Calculated properties

1T-VSe2 in P-3m1, vanadium-site La, sublattice concentration 1/9 by rVV10 -> substitution energy -0.88 eV